Formula	Symmetry	System	Theory	Density of states within about 0.2 eV of the Fermi energy [states/eV per atom]
BaPt₂InSn	P2₁/m, #11	(010) facet, t_film = 4.7 Å	PBEsol	0.486